Calculated properties

At the r2SCAN meta-GGA level, Ti2TaSb (P4/mmm) shows a magnetisation μ0M of 0.047 T and a spin polarization ratio at the Fermi level of 24 %.
According to r2SCAN+rVV10, UCdSr2S5 (Cmc21) has a magnetisation μ0M of 0.11 T.
According to r2SCAN meta-GGA, Li5RuO6 (C2/m) has a magnetisation μ0M of 0.12 T and a spin polarization ratio at the Fermi level of 100 %.
At the r2SCAN meta-GGA level, Ni4CoZr (F-43m) shows a magnetisation μ0M of 0.41 T and a spin polarization ratio at the Fermi level of -55 %.